Calculated properties

Formula & Space group & System & Method & Remark & Result \\
\hline
Ta2O5 & Pmmn & Hf substituting for Ta, 25% Hf & HSE06 & doubtful & total magnetic moment per cell 1 Bohr magnetons \\
HfGe2SiO8 & Cmmm & neutral Ge vacancy, 24-atom cell & PBE & doubtful: the moment doesn't fit the electron count, so bands are partly filled on this k-mesh & total magnetic moment per cell 2.631 Bohr magnetons; maximum atom-resolved spin moment 0.381 Bohr magnetons \\